Calculated properties

HSE06 predicts that Sr<sub>2</sub>AsI (R-3m) has an electron effective mass of 0.42 m_e.

LDA gives Cs<sub>2</sub>LiMnCl<sub>6</sub> (Fm-3m) (remark: doubtful: it includes the strain energy of another functional's geometry) a formation energy of -1.74 eV/atom.

r²SCAN predicts that SiGeO<sub>4</sub> (P2<sub>1</sub>/c) has a density of 5.335 g/cm³, a mean distance to the nearest neighbour of 1.783 Å, a lattice constant a of 5.105 Å, a lattice constant b of 4.308 Å, a lattice constant c of 5.105 Å and a β of the conventional cell of 114.0 °.

PBEsol gives Ta<sub>4</sub>AlSn (I422) a formation energy of 0.05 eV/atom.

HSE06 predicts that SrPd<sub>2</sub>Pb<sub>2</sub> (P4/nmm) has a formation energy of -0.63 eV/atom.

HSEsol predicts that Fr<sub>3</sub>HF<sub>2</sub> (P-3m1) (remark: doubtful) has a hole mass (harmonic mean over directions) of 6.774 m_e.

PET-OMAD-S+D3(BJ) (machine-learned potential) gives SbI<sub>2</sub> (C2/m) a volume of 35.0 Å³/atom.

SevenNet-0+D3(BJ) (machine-learned potential) predicts that Cs2SnF2Br4 (C2/m) has a lowest optical phonon at the zone centre (negative if imaginary) of -27.01 cm⁻¹.

RPA@r2SCAN gives NbAu2 (P6/mmm) (remark: doubtful: it includes the strain energy of another functional's geometry) a formation energy of -0.15 eV/atom.

PBEsol gives AuNa<sub>2</sub>AsS<sub>4</sub> (Pmn2<sub>1</sub>) an electron effective mass of 0.87 m_e.

HSE06 predicts that Rb<sub>2</sub>O<sub>8</sub>IBr (I-4m2) (10 GPa) has a theoretical smallest direct gap of 4.751 eV.

r²SCAN gives H<sub>4</sub>CoNBr<sub>3</sub> (P6<sub>3</sub>) a largest spin moment on one atom of 2.582 μB.